Calculations on the complex formed by a Si antisite on the N site and a H interstitial in β-silicon nitride (P6₃/m) (charge +1, spin 1/2, on the N site with 3 Si at a mean 1.74 Å, about Cs symmetry, nucleus: N with 3 Si at 1.68 to 1.73 Å, 3.12 Å from the atom with the most spin) with PBEsol on HSE06 geometries (remark: this charge is never the stable one) yield an isotropic hyperfine parameter A_iso of ¹⁴N of 13.1 MHz, a ¹⁴N dipolar HFCC A_dip (A∥ = A_iso + 2A_dip) of 2.06 MHz, a ¹⁴N nuclear quadrupole coupling constant of -1.85 MHz and a net spin within the atom's Voronoi cell of 0.046 electrons.